Simulation summary

Q: What does r2SCAN-D4//ωB97X-D3(BJ) give for gaseous TiCpF2 (name: (cyclopentadienyl)difluorotitanium) (remark: not checked against measurements; a ground state's spin is unsure)?
A: The adiabatic electron affinity is 0.53 eV and the anion vertical detachment energy is 0.92 eV.

Q: What does harmonic transition-state theory on rev-vdW-DF2 give for the reaction SiHI2* → SiHI* + I* on Si-terminated TaSi2(10-12) (remark: this method missed its lab check on barriers; the surface itself rearranges; no saddle, as the path falls straight to the products)?
A: The log10 of the backward rate constant in s⁻¹ (300 °C, per site at unit coverages) is 4.6.

Task: estimate the GGA-PBEsol result for wurtzite Al$_{0.67}$Sc$_{0.33}$N doped with 4.17% La on the cation sites (stress-free, one quasi-random Al30Sc16La2N48 cell, uniform polarization reversal through the layered hexagonal structure) (remark: the same calculation in r2SCAN+rVV10 missed its lab check; real films switch at far lower fields).
Answer: intrinsic coercive field from the path's steepest slope (forward) 11.4 MV/cm and intrinsic coercive field from the path's steepest slope (backward) 12.6 MV/cm

Q: What does LAK on r2SCAN geometries give for an O atom (bonded to 2 In and 1 Zn; 3.57 Å from the defect) at interstitial H (charge -1; as a hydroxyl; nearest metals Ga at 2.4 Å, In at 2.6 Å, In at 2.7 Å, Ga at 2.7 Å and Ga at 2.9 Å) in low-density a-InGaZnO$_{4}$ (ρ = 5.53 g/cm³) (remark: such values missed their lab check; a learned potential made the glass; metals trap two of the electrons, and in HSE06 such forms are almost never as stable as charge +1)?
A: The quadrupole coupling C_Q of ¹⁷O is 2.67 MHz.

Q: What does RPBE//rev-vdW-DF2 give for CH$_{3}$C(CH$_{2}$)(CH$_{3}$)NH$_{2}$/Ru(0001) (remark: the same calculation in rev-vdW-DF2 missed its lab check)?
A: The formation energy (against CH4(g), NH3(g) and H2(g)) is 3.55 eV.

Task: estimate the r2SCAN+rVV10 result for WCl5 adsorbed on a full inhibitor layer of bis(dimethylamino)dimethylsilane (bound by SiMe2(NMe2)2 → SiC4H12N* + C2H6N*; 1.3 per nm²), less one molecule per cell, on clean (110) facet of W (1.48 nm² cell) (remark: not checked against measurements).
Answer: molecular adsorption energy (negative if bound) -6.37 eV

Q: What does r2SCAN+rVV10 give for single Nb atom on freestanding pristine monolayer MoS$_{2}$ in the 1H phase (at the transition state for passing through)?
A: The distance from the sheet's mid-plane is 0.69 Å, the Bader charge of Nb is 1.42 e, the Hirshfeld moment of Nb is 0.10 μB, the net spin moment is 1 μB, the shortest Nb-S distance is 2.31 Å and the shortest Nb-Mo distance is 2.51 Å.

Task: estimate the transition-state theory on RPBE with PBEsol's prefactor result for Mo/Rh(111) (single adatom, B step, triangular microfacet) (remark: the same calculation in r2SCAN+rVV10 missed its lab check on barriers; the adatom is metastable, as it's lower once it enters or rearranges the surface).
Answer: rate per path of descending the step by a hop (25 °C) 160 s⁻¹, rate per path of descending the step by a hop (100 °C) 20000 s⁻¹, rate per path of descending the step by a hop (250 °C) 4.8e+06 s⁻¹ and rate per path of descending the step by a hop (400 °C) 1e+08 s⁻¹